First-principles data

1. GaOsCl6 [R-3m, #166]: PET-OMat-S (machine-learned potential) (remark: not the ground state) modulus of rigidity (Hill average) 3.27 GPa, aggregate Young's modulus Y (VRH) 8.14 GPa, C11 7.08 GPa, C12 1.21 GPa, C13 0.07 GPa, C33 44.97 GPa
2. Ti4C2SnP [P-6m2, #187]: WC calculated E_gap 0.00 eV
3. Pt2Pd3Mg [P-3m1, #164], cell parameters taken from MgPd3Ag2: EAM (force field) (remark: without LO-TO splitting) highest phonon wavenumber at q = 0 (without LO–TO splitting) 346 cm⁻¹
4. Sn2AuPd3 [P-3m1, #164]: DFT-PBEsol mean atomic volume 17.0 Å3/atom
5. Ni3RuLu2 [R-3m, #166]: rev-vdW-DF2 electronic DOS in a window of about ±0.2 eV centered on the Fermi energy 0.949 states/eV per atom
6. CdCaBaSb2 [Cmc21, #36]: DFT-r2SCAN electron effective mass 0.29 m₀
7. Al7As5Sb2 [R3m, #160]: HISS electron effective mass 0.32 m₀
8. TiZrBa2N4 [P4mm, #99], +2.4% (001) biaxial strain, out-of-plane dimension fixed: MACE-MPA-0 (machine-learned potential) lowest zone-center optical phonon frequency (negative if imaginary) 65.44 cm⁻¹